Calculated properties

wurtzite AlN with Ca on 16.7% of the cation sites and Hf on 16.7% of the cation sites, (0001) film at +1% biaxial strain, one quasi-random Al32Ca8Hf8N48 cell, uniform polarization reversal through the layered hexagonal structure by r²SCAN+rVV10 (remark: not checked against measurements) => barrier height for polarization switching 252.9 meV per formula unit, energy difference between the reversed and initial states at fixed dopant positions -16.2 meV per formula unit, Ps along c (ΔP/2) 106.5 μC/cm²
wurtzite AlN in P63mc, B on Al's site next to B on Al's site, charge +1, spin 1/2, about C1 symmetry, nucleus: B with 3 N at 1.52 Å, part of the defect, 2.84 Å from the atom with the most spin by r²SCAN on HSE06 geometries (remark: in a test radical the isotropic part was over 25% off the all-electron value) => a_iso(¹¹B) 0.30 MHz, axial part b of the boron-11 hyperfine tensor (where A∥ = a + 2b) 0.67 MHz
non-polar orthorhombic HfO₂ (space group Pbcn), εxx = εyy = +3% referred to the polar phase's (101) plane, this phase's own lowest-energy orientation by r²SCAN+rVV10 => effective coordination number of Hf 5.8, mean Hf bond length 2.077 Å, effective coordination number of O 2.9, mean O bond length 2.077 Å
hexagonal La2O3 in P-3m1, Cu on La's site, net spin 2 μB at charge +2 and 1 μB at charge +1 by DFT-r2SCAN (remark: it has rearranged away from the named sites; the same atoms are lower as another defect; one charge would lose its carrier to a band; such values missed their lab check) => effective harmonic phonon energy of the q = +2 potential energy curve in the +2/+1 configuration coordinate diagram 15 meV, energy released on relaxing charge state +1 from the equilibrium geometry of charge state +2 to its own 0.48 eV, electron–phonon coupling strength (Huang–Rhys factor) in charge state +1, from the geometry of charge state +2 14, effective harmonic phonon energy of the q = +1 potential energy curve in the +2/+1 configuration coordinate diagram 20 meV, free-to-bound emission linewidth at 0 K (electron capture in charge state +2) 0.36 eV